bare (111) slab of bixbyite-phase In2O3, F atom (bonded to Mo; one of 4 alike) of intact adsorbed MoF6, coverage 0.56 per nm² / HSE06 ΔSCF on r2SCAN+rVV10 geometries (remark: its lab check passed, but had no case like this; partly dissociated, with a bond stretched by over 18%; at best metastable, as a reacted form is lower; a bond of the surface opens) / binding energy Eb of the fluorine 1s level with respect to the vacuum level of the surface without adsorbates (calibrated to one measured line) 689.56 eV
SiO2/Si(110), added F atom (bonded to 1 Si at 1.57 Å; 4.8 Å into the amorphous SiO2 from the interface) at a Si dangling bond (backed by three O) with added F (charge 0; 4.6 Å into the amorphous SiO2 from the interface) in a stack / HSE06 ΔSCF (remark: atoms' shifts narrowly missed their lab check; one small model of the interface) / Si-VBM-referenced F 1s binding energy Eb with single-line calibration to experiment 686.08 eV
orthorhombic Hf0.5Zr0.5O2 slab between the (111) surfaces of two TiN electrodes, added F atom (bonded to 1 Zr at 2.16 Å and 3 Ti at 2.20 to 2.24 Å; 1.1 Å outside the electrode's outer plane that the polarization points towards) at interstitial F (1.1 Å outside the electrode's outer plane that the polarization points towards) in a stack / r2SCAN ΔSCF (remark: atoms' shifts narrowly missed their lab check; one small model of the interface; the stack's own moments are left out; the oxide's binding energies are probably too high) / Fermi-level-referenced F 1s binding energy (calibrated with one measured line) 687.07 eV
a-HfO2 (6.7 OH/nm²), F atom (bonded to Si; accepting an H bond from O) of intact adsorbed SiF2, coverage 0.84 per nm² / PBEsol ΔSCF on r2SCAN+rVV10 geometries (remark: its lab check passed, but had no case like this; one small patch, and a learned potential made the glass) / binding energy Eb of the fluorine 1s level with respect to the vacuum level of the surface without adsorbates (calibrated to one measured line) 690.34 eV
bare β-Si3N4 (0001) surface, F atom (bonded to Si of the surface; F-surface Si 1.57 Å) of reacted MoF6 (split into F3Mo (on N) and 3 × F (on Si)), coverage 0.67 per nm² / PBEsol ΔSCF on r2SCAN+rVV10 geometries (remark: its lab check passed, but had no case like this; the surface is metastable, as it has a lower form; other products may be lower) / binding energy Eb of the fluorine 1s level with respect to the vacuum level of the surface without adsorbates (calibrated to one measured line) 691.63 eV
AlN (0001) face with adsorbed fluorine (F/top-layer Al atomic ratio = 0.75), surface F atom (bonded to Al, and to In of the adsorbate; 0.1 Å below the adsorbate-free surface's top heavy atom; one of 2 alike) beside reacted InMe3 (split into C2H6In (on Al and F) and CH3 (on Al)), coverage 1.00 per nm² / PBEsol ΔSCF on r2SCAN+rVV10 geometries (remark: its lab check passed, but had no case like this; the slab has an unscreened polarization field; the slab's own field lowers the top's lines by roughly 0.55 eV against the substrate's; other products may be lower) / binding energy Eb of the fluorine 1s level with respect to the vacuum level of the surface without adsorbates (calibrated to one measured line) 691.77 eV
hydroxylated m-ZrO2(-111) slab with 4.5 bridge-bonded OH per nm² of surface, F atom (bonded to Zr of the surface) of intact adsorbed ClF3, coverage 0.75 per nm² / PBEsol ΔSCF on r2SCAN+rVV10 geometries (remark: its lab check passed, but had no case like this; at best metastable, as a reacted form is lower) / binding energy Eb of the fluorine 1s level with respect to the vacuum level of the surface without adsorbates (calibrated to one measured line) 688.86 eV
Si(100)-(2×1) with two F atoms per dimer, one at each end, surface F atom (bonded to Al of the adsorbate; 1.0 Å below the adsorbate-free surface's top heavy atom) beside reacted AlEt3 (split into C4H10AlF (with F from the slab, on F) and C2H5 (on Si)), coverage 0.85 per nm² / HSE06 ΔSCF on r2SCAN+rVV10 geometries (remark: its lab check passed, but had no case like this; other products may be lower) / binding energy Eb of the fluorine 1s level with respect to the vacuum level of the surface without adsorbates (calibrated to one measured line) 690.63 eV